DFT results

We ran PBE+D3(BJ) on a neutral arsenic-on-antimony antisite in trigonal GaAlAsSb (space group #156) (vs. pure elements, 36 atoms/cell) (remark: doubtful: it includes the strain energy of another functional's geometry) and found that its E_form is -0.54 eV.
We ran DFT-PBEsol on neutral nitrogen at an interstitial site in cubic CoS2 (space group #205) (in the cobalt-rich limit, using a cell of 24 atoms) and found that its E_form is 3.63 eV.
We ran MS2 on a neutral selenium interstitial in rhombohedral NaH6Al3Se2O14 (space group #166) (vs. pure elements, 26 atoms/cell) (remark: doubtful: it includes the strain energy of another functional's geometry) and found that its E_form is 3.47 eV.
We ran PET-OMat-S (machine-learned potential) on a neutral Si vacancy (next to 4 N) in BaSi6N8O (space group Imm2) (32-atom cell, from the pure elements) and found that its E_form is 10.97 eV.
When a neutral phosphorus-on-antimony antisite in tetragonal InAlPSb (space group #115) (vs. pure elements, 32 atoms/cell) is calculated with DFT-PBEsol, the E_form is -0.61 eV.
We ran SCAN on a neutral molybdenum-site vacancy in Cr3Si-type Mo3Pt (in the platinum-rich limit, using a cell of 32 atoms) (remark: doubtful: it includes the strain energy of another functional's geometry) and found that its E_form is 2.04 eV.
We ran MS2 on a neutral gallium-site vacancy (site 4 of 5) in triclinic InGa5As6 (space group #1) (vs. pure elements, 24 atoms/cell) (remark: doubtful: it includes the strain energy of another functional's geometry) and found that its E_form is 3.34 eV.
When a neutral Se interstitial in trigonal Se (space group P3221) (27-atom cell, from the pure elements) is calculated with PBE+D3(BJ) (remark: doubtful), the E_form is 2.08 eV.
When a neutral molybdenum-site vacancy in orthorhombic WMoSi4 (space group #59) (vs. pure elements, 24 atoms/cell) is calculated with DFT (LDA) (remark: doubtful: it includes the strain energy of another functional's geometry), the E_form is 4.12 eV.
When a neutral gallium-on-indium antisite in rhombohedral Cd2In3GaO8 (space group #166) (vs. pure elements, 28 atoms/cell) is calculated with PBE+D3(BJ) (remark: doubtful: it includes the strain energy of another functional's geometry), the E_form is -0.82 eV.
When a neutral niobium-site vacancy in ilmenite-type NaNbO3 (space group #148) (vs. pure elements, 40 atoms/cell) is calculated with DFT-PBEsol, the E_form is 17.48 eV.
We ran PBE+D3 on a neutral sulfur-on-selenium antisite (site 1 of 3) in trigonal InGa3Se3S (space group #156) (vs. pure elements, 32 atoms/cell) (remark: doubtful: it includes the strain energy of another functional's geometry) and found that its E_form is -0.35 eV.
We ran SevenNet-l3i5 (machine-learned potential) on neutral lithium at an interstitial site in tetragonal Ba2HfZrO6 (space group #123) (vs. pure elements, 30 atoms/cell) and found that its E_form is 1.14 eV.
When a neutral platinum-site vacancy in tetragonal Cu6PtGa (space group #123) (vs. pure elements, 32 atoms/cell) is calculated with DFT-PBE, the E_form is 1.62 eV.
We ran vdW-DF-C09 on a neutral arsenic-site vacancy (site 2 of 2) in orthorhombic Ga2Al2SbAs3 (space group #38) (vs. pure elements, 48 atoms/cell) (remark: doubtful: it includes the strain energy of another functional's geometry) and found that its E_form is 3.19 eV.
We ran DFT-PBEsol on a neutral copper-site vacancy in L12 Au3Cu (in the gold-rich limit, using a cell of 32 atoms) and found that its E_form is 0.34 eV.
When a neutral arsenic-site vacancy in cubic Ba4As3 (space group #220) (in the arsenic-rich limit, using a cell of 28 atoms) is calculated with MACE-MPA-0 (machine-learned potential), the E_form is 0.37 eV.
When a neutral cadmium interstitial in orthorhombic CdZnSSe (space group #25) (vs. pure elements, 32 atoms/cell) is calculated with PET-OMat-S (machine-learned potential), the E_form is 2.59 eV.
When a neutral carbon interstitial in graphite (C) (space group #194) (vs. pure elements, 48 atoms/cell) is calculated with CHGNet 0.3.0 (machine-learned potential) (remark: doubtful: it includes the strain energy of another functional's geometry), the E_form is 6.55 eV.
We ran DFT-PBE on a neutral iodine-site vacancy in hexagonal La2Ir2I (space group #194) (vs. pure elements, 30 atoms/cell) and found that its E_form is 3.47 eV.
We ran DFT-PBEsol on a neutral phosphorus-on-gallium antisite in rhombohedral InGaAl2P4 (space group #160) (vs. pure elements, 32 atoms/cell) (remark: doubtful) and found that its E_form is 2.27 eV.
We ran DFT-PBE on a neutral sulfur-on-lead antisite in galena (PbS) (space group #225) (in the sulfur-rich limit, using a cell of 32 atoms) (remark: doubtful: it includes the strain energy of another functional's geometry) and found that its E_form is 1.82 eV.
We ran PET-MAD-S 1.6 (machine-learned potential) on a neutral silicon-site vacancy (site 1 of 3) in tetragonal GeSi5 (space group #119) (in the germanium-rich limit, using a cell of 30 atoms) and found that its E_form is 4.01 eV.
We ran DFT-PBEsol on a neutral zinc-site vacancy in tetragonal Ca2ZnN2 (space group #139) (vs. pure elements, 25 atoms/cell) and found that its E_form is 3.67 eV.
When a neutral silicon-site vacancy (next to 1 Si and 3 Sn) in trigonal SnSi2 (space group #156) (in the silicon-rich limit, using a cell of 24 atoms) is calculated with DFT-r2SCAN (remark: doubtful: it includes the strain energy of another functional's geometry), the E_form is 1.96 eV.
When a neutral gallium-on-antimony antisite in CuAu-ordered InGaSb2 (vs. pure elements, 32 atoms/cell) is calculated with PET-OMat-S (machine-learned potential), the E_form is 0.95 eV.
When a neutral lead-site vacancy (site 3 of 3) in monoclinic Pb3Ti2SnO9 (space group #6) (vs. pure elements, 30 atoms/cell) is calculated with PET-OMat-S (machine-learned potential), the E_form is 3.84 eV.
We ran DFT-PBE on a neutral N vacancy (site 4 of 4) in Sc7InN8 (space group Cmmm) (32-atom cell, from the pure elements) and found that its E_form is 3.55 eV.
When a neutral cadmium-site vacancy in cubic CdHg3Te4 (space group #215) (vs. pure elements, 32 atoms/cell) is calculated with PBEsol+D3(BJ) (remark: doubtful: it includes the strain energy of another functional's geometry), the E_form is 2.20 eV.
When a neutral copper-site vacancy in tetragonal Hf2CoCu (space group #123) (vs. pure elements, 32 atoms/cell) is calculated with DFT-PBE (remark: doubtful: it includes the strain energy of another functional's geometry), the E_form is 0.70 eV.
When a neutral boron-site vacancy in a sheet of BN (+1.6% in-plane biaxial strain, 32-atom supercell, N-rich conditions) is calculated with DFT-PBEsol, the E_form is 7.46 eV.
We ran DFT-PBE on neutral copper at an interstitial site in paratellurite (TeO2) (in the oxygen-rich limit, using a cell of 24 atoms) (remark: doubtful: it includes the strain energy of another functional's geometry) and found that its E_form is 2.78 eV.